Computed values

Crystal  Space group  System  Theory  Remark  Result
missing O atom with 2 H atoms added, near the boundary of amorphous Al₂O₃ on amorphous InGaZnO₄  -  1.2 Å into the amorphous Al2O3 from interface 1  HSE  one site in one model; the passivant doesn't stay bonded at the defect; its depth differs with its charge  net spin moment (charge state +3) 1 μB; largest Hirshfeld spin of one atom, on Ga (charge state +3) 0.46 μB
Co adatom on free-standing O-doped 1H-WSe₂ monolayer (one upper-face Se replaced by O)  -  where it lands from below  r2SCAN+rVV10  this method missed its lab check  height above the sheet's mid-plane -2.59 Å
MoF₆ adsorbate on a bare α-Al₂O₃(0001) slab  -  coverage 0.73 per nm², reacted: split into MoF4 (on Al and O) and 2 × F (on Al), 2 Mo-F bonds opened  RPBE-D3//r2SCAN+rVV10  not checked against measurements; other products may be lower  reactive adsorption energy from the gas (negative if exothermic) -3.61 eV
structure with 2 atomic layers of bcc tantalum (110) sandwiched between fcc copper (111) leads  -  listed from the bottom up, matched at 14:10:14 surface cells, strained by up to 2.1%, each crystal's close-packed rows turned from the last one's by 9° then 9°, the two leads twinned  r²SCAN  this method missed its lab check; an idealized interface  work of adhesion (between the Ta and the upper Cu) 3.52 J/m²
Ga₃PdSr  Cmcm  r2SCAN structure, axes c < a < b  LAK + Boltzmann transport with a constant mean free path  the same calculation in r2SCAN missed its lab check; a component's sign depends on the scattering that is assumed  ordinary weak-field Hall coefficient at 295 K (negative if electron-like) (field along a) -0.145 ×10⁻¹⁰ m³/C; ordinary weak-field Hall coefficient at 295 K (negative if electron-like) (field along b) 1.98 ×10⁻¹⁰ m³/C; ordinary weak-field Hall coefficient at 295 K (negative if electron-like) (field along c) -5.90 ×10⁻¹⁰ m³/C; ordinary weak-field Hall coefficient at 295 K (negative if electron-like) (averaged over directions) -1.36 ×10⁻¹⁰ m³/C
amorphous In-Ga-Zn oxide (In:Ga:Zn = 3:1:1)  -  O atom (neighbours In at 2.12 Å (which has 6 O), In at 2.13 Å (6 O), In at 2.14 Å (4 O); 2.59 Å from the defect) at interstitial H (charge -1; as H on metal; nearest metals In at 1.8 Å, Ga at 1.9 Å, In at 2.8 Å, In at 3.0 Å and In at 3.2 Å)  HSE06 ΔSCF on r2SCAN geometries  not checked against measurements; a learned potential made the glass; usually not the lowest form at this charge; without the cell's charged background, about 0.2 eV higher per unit of positive charge  core-level O 1s binding-energy shift (relative to its element's mean in the defect-free film) -0.77 eV
Zn₂SiO₄ in non-crystalline form  -  reaction Si-O + HF → Si-F + H-O of one molecule with one Si-O bond, at one 1.65 Å bond picked for a low product, with the attacked Si bonded to 4 O, and the leaving O to 1 Si and 2 Zn at angles of 119° and 123° to the bond  r2SCAN on r2SCAN+rVV10 geometries  the same calculation in r2SCAN+rVV10 missed its lab check on reaction energies; a learned potential made the glass; other bonds change too; the search is unsure in glasses with a metal; the molecule splits at another bond first  reaction energy (from the free gas and the empty glass, negative if favourable) -0.95 eV
TS of the protolysis SnCl₄(g) + HCOOH(g) → Sn(HCOO)Cl₃(g) + HCl(g)  -  singlet path  ωB97X-D3(BJ)  -  Sn-Cl distance (breaking bond) 2.93 Å; Sn-Cl Mayer bond order (breaking bond) 0.32; H-O distance (breaking bond) 1.61 Å; H-O Mayer bond order (breaking bond) 0.12; Sn-O distance (forming bond) 2.00 Å; Sn-O Mayer bond order (forming bond) 0.72